DFT results

hybrid DFT (HSE06) run on monoclinic HfO₂ [P2₁/c], Cr(Hf), charge +1, spin 1/2, about C1 symmetry, nucleus: O with 1 Cr at 2.08 Å and 3 Hf at 2.17 to 2.44 Å, 2.08 Å from the atom with the most spin finished: net p spin on the atom (in its PAW sphere) = -0.015 electrons
hybrid DFT (HSE06) run on α-quartz SiO2 [P3221], interstitial B, charge +2, spin 1/2, about C1 symmetry, nucleus: O with 2 Si at 1.59 to 1.63 Å, 2.67 Å from the atom with the most spin (remark: this charge is never the stable one) finished: net p spin on the atom (in its PAW sphere) = 0.034 electrons